{"formula": "Li2SnSe3", "sg": "Cc", "xc": "r2SCAN+rVV10 and r2SCAN", "remark": "signs depend on the cell's orientation", "piezoelectric tensor component e31 [C/m²]": -0.11, "piezoelectric tensor component e32 [C/m²]": -0.09, "piezoelectric tensor component e33 [C/m²]": 0.20, "piezoelectric tensor component e35 [C/m²]": -0.01}